Computed values

* heavily titanium-doped 3C-SiC (F-43m, doping concentration 1.5×10²¹ cm⁻³, 3.12% Si-site substitution), periodic neutral impurities, r2SCAN lattice of the undoped host, spin-orbit coupling neglected: HSE06 on r2SCAN geometries (remark: not checked against measurements) mean energy of the lowest Ti d manifold in the conduction band above the VB edge 3.91 eV, bottom of the lowest Ti d level in the conduction band, above the valence band edge 3.91 eV, lowest CB-resonant Ti d band top above the valence-band top 3.91 eV, occupation of the lowest conduction-band Ti d level 0.0 %, titanium share of the lowest Ti d band in the conduction band 80 %